First-principles data

With r2SCAN+rVV10, we obtain for As2PoTe2 (Pnma) a net spin moment of 0.00 μB per atom.
With r2SCAN, we obtain for CuV2O4 (C2/m) a formation energy of -2.06 eV per atom.
Calculations on PdHgK2F6 (P2_1/c) with r2SCAN yield a ρ of 5.11 g/cm³, an E_compound − E_competing phases of 23 meV per atom and an atomization energy per atom of 3.29 eV per atom.
With r2SCAN, of the electrons alone, at long wavelengths, we obtain for LaNa3Br6 (R3) a refractive index n of 1.713 and a Δn of 0.001.
Calculations on GaNiCuO4 (Imma) with r2SCAN yield a mean atomic volume of 9.9 Å³/atom.
Calculations on Bi2C40(CO3)3 (R3) with r2SCAN+rVV10 yield a mean atomic volume of 9.7 Å³/atom.
Calculations on GaBi2LiO4F2 (P2/c) with HSE06 yield a mean atomic volume of 13.4 Å³/atom.
With r2SCAN, we obtain for Mn2KSbTe (I4mm) a calculated smallest direct gap of 1.12 eV.
Calculations on TlCa2N (Cmcm) with r2SCAN+rVV10 yield a ρ of 5.69 g/cm³, an E_compound − E_competing phases of -23 meV per atom, an atomization energy per atom of 3.73 eV per atom and an electronic DOS g(E_F) of 0.30 per eV per atom.
With r2SCAN+rVV10, we obtain for BeMgH3F7 (P3) a calculated ΔE (lowest direct gap − fundamental gap, free-standing 1L) of 0.00 eV, a monolayer ionization potential of 9.72 eV, a vacuum level offset ΔE_vac between the two sides of an isolated layer of 1.09 eV, a calculated band gap shift of the free-standing single layer relative to the bulk of 0.19 eV and a net magnetic moment per unit area of a freestanding monolayer of 0 μB per nm².
Calculations on CaCN2 (R-3m) with HSE06 yield a calculated bandgap of 4.77 eV.
Calculations on Cs2Hg3S4 (Ibam) with PBE yield a net spin moment of 0.00 μB per atom.
With r2SCAN, we obtain for SrAu2Sn2 (I4/mmm) a net spin moment of 0.00 μB per atom.
With r2SCAN, we obtain for VMnO3 (Cc) a ρ of 5.02 g/cm³, an E_compound − E_competing phases of 41 meV per atom, an atomization energy per atom of 5.64 eV per atom and an electronic DOS g(E_F) of 0.14 per eV per atom.
Experiment gives La2Si2O7 (type G (pseudo-orthorhombic, P21/n), P21/c) a density of 4.61 g/cm³ (powder, 293 K, pycnometer). Calculations on La2Si2O7 (C2/m) with PBE yield a ρ of 4.49 g/cm³, an E_compound − E_competing phases of 43 meV per atom and an atomization energy per atom of 6.75 eV per atom.
Calculations on BaB2O3F2 (P31m) with HSE06 yield a net spin moment of 0.00 μB per atom.
Calculations on TcRuBiO6 (P-31c) (transition: Curie) with r2SCAN linear response, mean field yield a mean-field T_C from linear-response exchange parameters of 619 K.
With r2SCAN+rVV10, we obtain for CsPSO6 (P2_1/m) a rigidity modulus of 26 GPa and a modulus of elasticity of 65 GPa.
With PBE linear response, mean field, we obtain for ThCo5 (P6/mmm) (transition: Curie) a mean-field T_C from linear-response exchange parameters of 1197 K.
With r2SCAN, we obtain for RuLuCa2O6 (P2_1/c) a mean atomic volume of 12.4 Å³/atom.
Calculations on AlBAs2 (I-42d) with HSE06 yield a formation energy of -0.22 eV per atom.
Calculations on Ta3LaSr2O11 (Immm) with PET-MAD corrected by r2SCAN yield an average coefficient of linear thermal expansion between 300 K and 1200 K from MD simulations using a DFT-corrected machine-learning potential of 10.5 ×10⁻⁶ K⁻¹ and an unsigned secant linear expansion coefficient α from 300 K to 1200 K of 10.5 ×10⁻⁶ K⁻¹.
Calculations on LaSnI (P4/nmm) with r2SCAN+rVV10 yield a formation energy of -1.26 eV per atom.
Calculations on BiYbLi (Pnma) with HSE06 yield a calculated bandgap of 0.40 eV.